Calculated properties

r²SCAN gives ZrN (Fm-3m, no. 225) ([110] tensile deformation with full transverse and shear relaxation) (remark: past the first instability in r2SCAN) a Zr-N bond length (most elongated bond of this type) under a tensile strain of 22.5% of 2.512 Å, a Zr-N bond length (most elongated bond of this type) under a tensile strain of 25% of 2.539 Å, a Zr-N bond length (most elongated bond of this type) under a tensile strain of 27.5% of 2.568 Å, a Zr-N bond length (most elongated bond of this type) under a tensile strain of 30% of 2.601 Å, a Zr-N bond length (most elongated bond of this type) under a tensile strain of 32.5% of 2.635 Å and a Zr-N bond length (most elongated bond of this type) under a tensile strain of 35% of 2.670 Å.